ferroelectric LiTaO3 (R3c), P on O's site by DFT-r2SCAN => distance from the P atom to its nearest neighbour, Li (charge -1) 2.23 Å, displacement of the P atom from the lattice site (charge -1) 0.45 Å
aqueous cleavage of the Si-O bond of Si(OH)-O at a corner of the prism Si6O9, on the edge between its two triangles, whose other corners bear H (a cluster model of SiO2) by F⁻, microsolvated by 3 extra waters, 1 mol/L etchant, associative route by ωB97M-V/SMD//B3LYP-D4 (remark: this method missed its lab check; the change with temperature is unreliable) => Gibbs energy barrier at 80 °C (largest rise from the reactants or any minimum reached first) 71.1 kJ/mol, log10 of the Eyring rate per bond in s⁻¹ (80 °C, 1 mol/L of etchant) 2.3
Ru (P63/mmc), dissolved W by PBEsol on r2SCAN geometries (remark: the same calculation in r2SCAN missed its lab check on differences between solutes) => equilibrium activation energy of diffusion by vacancies, from its most stable site 5.45 eV
3C-silicon carbide, magnesium incorporated on the silicon sublattice, q = -2, defect density 1×10²⁰ cm⁻³, without phonon-carrier scattering by HSE06 (partly with r2SCAN force constants) + T-matrix and Boltzmann transport (remark: the same calculation in r2SCAN missed its lab check on dopants that give free carriers; the defect's scattering is probably a little low) => mean phonon-defect scattering rate (2 THz) 0.068 ns⁻¹, mean phonon-defect scattering rate (3 THz) 0.33 ns⁻¹, mean phonon-defect scattering rate (4 THz) 1.2 ns⁻¹, mean phonon-defect scattering rate (6 THz) 13 ns⁻¹, mean phonon-defect scattering rate (8 THz) 98 ns⁻¹, mean phonon-defect scattering rate (12 THz) 55 ns⁻¹
substitutional F on the O site in amorphous In-Ga-O (In:Ga = 1:1), parent site O, CN = 3: Ga 1.83 Å, In 2.11 Å, In 2.16 Å, Fermi level: CBM, references: ½F2, ½O2 by DFT-r2SCAN (remark: a learned potential made the glass; not checked against measurements; one site in one model) => formation energy (charge +1) -0.72 eV
inward diffusion of H at the ferromagnetic Co(0001) surface, 2.1 × 10¹⁴ H atoms/cm², migration from the most favorable site no deeper than 2.15 Å to the most favorable one 2.15–4.3 Å deep by BEEF-vdW on rescaled rev-vdW-DF2 geometries => overall barrier (without zero-point energy) 0.49 eV
calcium-doped ZrO2 in the polar Pca2_1 phase, Ca on 3.12% of cation sites with compensating V_O on 1.56% of O sites, (001) layer biaxially strained by +1%, one Zr31CaO63 quasirandom cell, no configurational averaging by HSE06 on r2SCAN+rVV10 geometries (remark: not checked against measurements) => calculated band gap (counting any defect levels) 5.0 eV
w-GaN:B with B at 8.33% of cation sites, (0001) layer biaxially strained by 0%, one Ga44B4N48 quasirandom cell, no configurational averaging by r2SCAN+rVV10 => volume per cation site 21.54 Å³, c/a ratio 1.630, mean internal parameter u 0.3770, mean in-plane stress (positive if tensile) 0.0 GPa